DFT results

| crystal | space group | case | functional | remark | result | experiment |
|---|---|---|---|---|---|---|
| Sb3Te2 | R-3m | (10-11) surface, 10.9 Å film | r²SCAN | - | mean nearest-neighbour (NN) spacing 2.886 Å; geometric slab thickness excluding atomic radii 10.32 Å; closest atom–atom distance 2.837 Å | - |
| Ba2Pd3AgSb4 | No. 115 | neutral V_{Pd} (4-fold site), 30-atom supercell, referenced to the pure elements | optB88-vdW | doubtful: it includes the strain energy of another functional's geometry | E_form 1.1 eV | - |
| RaTe | No. 225 | - | r²SCAN | - | E_form -2.0 eV/atom | - |
| AgSn5 | No. 69 | neutral V_{Sn} (site 2 of 3), in the tin-rich limit, using a cell of 24 atoms | rev-vdW-DF2 | doubtful: it includes the strain energy of another functional's geometry | E_form 0.2 eV | - |
| ordered Hg0.25Zn0.75Se0.25Te0.75 | No. 38 | neutral V_{Zn} (next to 2 Se and 2 Te), supercell size: 32 atoms | optPBE-vdW | - | calculated largest energy gap near the Fermi level 0.582 eV; calculated E_LUMO − E_HOMO 0.000 eV | - |
| BaYb2NiO5(100) | No. 71 | 5.5 Å thick film | r²SCAN | doubtful: the cell isn't fully relaxed | calculated bandgap energy 0.0 eV | - |
| beta-As2Te3 | No. 166 | - | r²SCAN+rVV10 | - | calculated largest energy gap near the Fermi level 0.280 eV; calculated E_LUMO − E_HOMO 0.280 eV | As2Te3 (monoclinic, C2/m): band gap 1.0 eV (0 K) |
| UCoP2(100) | No. 129 | 7.3 Å thick film | optB86b-vdW | - | magnetic moment 0.3 μB/atom | - |
| CsK2CoO2 | No. 139 | neutral Cs_{i}, supercell size: 30 atoms | HSE | - | calculated largest energy gap near the Fermi level 2.257 eV; calculated E_LUMO − E_HOMO 0.000 eV; cell spin magnetic moment 9 Bohr magnetons; largest single-site spin moment (m_max) 1.938 Bohr magnetons | - |
| ZnP2O4H4 | Pmma | - | optB88-vdW | - | calculated largest energy gap near the Fermi level 4.154 eV; calculated E_LUMO − E_HOMO 4.154 eV | - |
| Mn6Co5Pt | Immm | (001) surface, 6.1 Å film | HSE | - | work function 4.0 eV | - |
| Ni3Cu4(100) | No. 12 | 5.4 Å thick film | r²SCAN+rVV10 | - | D(E) averaged from about 0.2 eV below to about 0.2 eV above EF 0.741 states/eV per atom; spin polarization around the Fermi energy -51.70 %; largest single-site spin moment (m_max) 0.774 Bohr magnetons | - |
| Hf2C(10-11) | No. 166 | 11.1 Å thick film | r²SCAN | - | work function 3.3 eV | - |
| CsCoF3(11-20) | No. 194 | 12.5 Å thick film | SevenNet-0 (machine-learned potential) | - | surface energy σ 0.2 J m⁻² | - |
| CaMg2Cu2 | No. 139 | - | PET-MAD-S 1.6 (machine-learned potential) | - | min. optical phonon freq. at Γ (imag. as negative) 118.5 cm⁻¹ | - |
| Co2Pt3Ni4 | C2/m | - | HISS | - | D(E) averaged from about 0.2 eV below to about 0.2 eV above EF 0.244 states/eV per atom; spin polarization around the Fermi energy -22.41 %; largest single-site spin moment (m_max) 2.454 Bohr magnetons | - |
| TiNb2Ru4Al | No. 166 | neutral Ti_{Nb}, supercell size: 32 atoms | LDA | - | D(E) averaged from about 0.4 eV below to about 0.4 eV above EF 0.509 states/eV per atom | - |
| Sr2MnGe2OS6 | No. 113 | Sb_{Ge}, sublattice concentration 1/8 | DD-r²SCANH | not the ground state; doubtful | calculated largest energy gap near the Fermi level 1.999 eV | undoped Sr2MnGe2OS6 (tetragonal, P-421m): band gap 3.2 eV |
| KAuTe2(100) | No. 127 | 4.0 Å thick film | r²SCAN | - | valence band maximum below the vacuum level 5.2 eV | - |
| Sr2HfS4 | Pbam | (100) surface, 14.6 Å film | r²SCAN | - | valence band maximum below the vacuum level 5.3 eV | - |
| Ba3RuN3 | P63/m | - | r²SCAN | - | D(E) averaged from about 0.4 eV below to about 0.4 eV above EF 0.721 states/eV per atom | - |
| scheelite-type ScVO4 | I41/a | In substituting for Sc, 1 in 4 | r²SCAN | - | substitutional energy 5.3 eV | - |
| Hf3ZrZn2In5 | No. 6 | - | GGA-PBEsol | - | longitudinal sound velocity vl (polycrystalline) 4.251 km/s; S-wave velocity of the polycrystalline material 2.424 km/s; Debye temperature (elastic) 295.5 K | - |
| Hf10MoGe5 | No. 6 | dopant pair: middle | r²SCAN | - | D(E) averaged from about 0.4 eV below to about 0.4 eV above EF 0.614 states/eV per atom | - |
| Zr4Ir3Co | No. 6 | - | HSE | - | calculated bandgap energy 0.0 eV | - |
| Ti3V3Pt2 | No. 155 | - | r²SCAN-L | - | E_form -0.5 eV/atom | - |
| Ba3Si6N2O12 | No. 147 | - | MVS | - | calculated largest energy gap near the Fermi level 5.734 eV; calculated E_LUMO − E_HOMO 5.734 eV | optical gap 5.25 eV (powder, Tauc plot with exponent 1/2, diffuse reflectance) |
| ordered VSnS2.5Se1.5 | No. 6 | Cl_{Se} (site 2 of 3), sublattice concentration 1/6 | r²SCAN | doubtful: it includes the strain energy of another functional's geometry | substitutional energy -1.6 eV | - |
| HfV8Mo3 | P3m1 | neutral Mo vacancy (next to 4 Mo and 12 V), 36-atom cell | HSE12 | - | D(E) averaged from about 0.4 eV below to about 0.4 eV above EF 0.614 states/eV per atom | - |
| CaRu2O6 | P-31m | neutral Ca-on-Ru antisite, 27-atom cell | PBEsol+SOC | - | calculated E_LUMO − E_HOMO 0.000 eV | - |
| Y2Ni4ZnAs3 | No. 115 | neutral V_{Ni} (site 3 of 3), supercell size: 30 atoms | HISS | - | D(E) averaged from about 0.4 eV below to about 0.4 eV above EF 0.349 states/eV per atom | - |
| cubic PdSe2 | - | Mn_{Pd}, sublattice concentration 1/8 | WC | - | D(E) averaged from about 0.4 eV below to about 0.4 eV above EF 0.591 states/eV per atom | - |